Ir(111)-(2×2)-O (θ = 1/4, fcc sites), Si atom (in Cl3Si; bonded to 3 Cl, and to O of the surface) of reacted SiCl4 (split into Cl3Si (on Ir and O) and Cl (on Ir)), surface coverage 0.98 nm⁻² / r2SCAN+rVV10 (remark: other products may be lower) / smallest bonded Si–Cl distance: 2.02 Å / d_max(Si–Cl): 2.13 Å / adsorbate–surface Si–O bond length: 1.57 Å / vertical position with respect to the top non-H surface atom prior to adsorption: 1.9 Å
bare RuAl (110) substrate, Si atom (in Cl2Si; bonded to 2 Cl, and to 2 Ru of the surface) of reacted SiHCl3 (split into Cl2Si (on Ru), H (on Ru) and Cl (on Al and Ru)), surface coverage 1.00 nm⁻² / r2SCAN+rVV10 (remark: other products may be lower) / smallest bonded Si–Cl distance: 2.09 Å / d_max(Si–Cl): 2.10 Å / minimum adsorbate–substrate bond length d(Si–Ru): 2.30 Å / max. Si-Ru bond length (adsorbate-substrate): 2.39 Å / vertical position with respect to the top non-H surface atom prior to adsorption: 1.9 Å